Computed values

We ran DD-PBE0 on HSE06 geometries on a Cl interstitial (Cl_i) in Si (charge 0, spin 1/2, about C2 symmetry) (remark: the cell is far too small for this state; sensitive to the k-mesh) and found that its total net spin on chlorine atoms is 0.01 electrons and its total net spin on silicon atoms is 0.99 electrons.
We ran PBEsol on HSE06 geometries on the Si–Cl complex (SiZr–ClO) in m-ZrO2 (charge 0, spin 1/2, on the O site with 3 Zr at a mean 2.09 Å, about C1 symmetry) (remark: this charge is never the stable one) and found that its total net spin on chlorine atoms is 0.01 electrons, its total net spin on oxygen atoms is 0.31 electrons, its total net spin on silicon atoms is 0.00 electrons and its total net spin on zirconium atoms is 0.68 electrons.